Simulation summary

DFT (r2SCAN) predicts that wurtzite cadmium oxide (uniaxial strain ε = +1% along [1-100]) has a wavenumber of the lowest-lying optical phonon at the Brillouin zone centre (negative if imaginary) of 58.80 cm^-1. PET-OMat-S (machine-learned potential) gives Au2MgMo (space group P4/mmm, no. 123) an elastic stiffness c44 of 79.67 GPa, a Hill-averaged Poisson ratio of 0.359, a polycrystalline longitudinal sound velocity of 3.759 km/s, a speed of sound (shear waves, polycrystal) of 1.760 km/s and a Debye temperature from elastic constants of 229.2 K. PBEsol+DMFT predicts that PdPt2Se3Te3 (space group R3, no. 146) has a maximum PM-phase persistent d-shell moment of 0.047 Bohr magnetons, an instantaneous d-shell moment (maximum over sites) of 0.876 Bohr magnetons and a ratio of the quasiparticle effective mass to the band mass of 1.017. DFT-PBEsol gives CaGaN (space group P4/mmm) a ρ0λ within the basal plane of 16.74 10⁻¹⁶ Ω m² and an out-of-plane (c-axis) ρλ product of 12.07 10⁻¹⁶ Ω m². r²SCAN+D4 gives AgBr4Cs5 (space group I4/mmm, no. 139) a calculated Eg (direct) of 1.803 eV. HSE06+D3(BJ) gives ordered PtS1.5Te0.5 (space group P3m1, no. 156) ((0001) in-plane biaxial strain of +3%) a calculated bandgap energy of 0.00 eV. DFT (r2SCAN) gives B2CaO7Sc2 (space group R32, no. 155) (pressurized to 2 GPa) a calculated Eg (direct) of 5.334 eV. SG4 predicts that CsPRb2 (space group Fm-3m, no. 225) has an electron effective mass of 0.16 m0. DFT-PBEsol gives BaMg2PtSi (space group I4mm, no. 107) a mean atomic volume of 22.9 Å3/atom. DFT (LDA) gives TiMo2Pt (space group P42/mmc) a D(E) averaged from about 0.2 eV below to about 0.2 eV above EF of 1.265 states/eV per atom. DFT-PBEsol predicts that K4OBrI (space group I4mm) has a wavenumber of the lowest-lying optical phonon at the Brillouin zone centre (negative if imaginary) of 41.56 cm^-1. GFN1-xTB (tight binding) gives AsB5N3P (space group Imm2, no. 44) ((100) in-plane biaxial strain of +3%) an E_strained − E_unstrained of 28.41 meV/atom and an average in-plane stress (tensile positive) of 17.13 GPa.